Within PW6B95-D3(BJ)//ωB97X-D3(BJ), gaseous Pt(NH2)3Cp (remark: a ground state's spin is unsure) is found to have an energy of the triplet relative to the singlet of 20.8 kJ/mol.